First-principles data

[DFT (r2SCAN)] Heusler AlNi2Sc: crystal density = 5.80 g/cc, energy above the convex hull of competing phases = -5 meV per atom, cohesive energy per atom = 4.85 eV/atom, Fermi-level density of states = 0.54 per eV per atom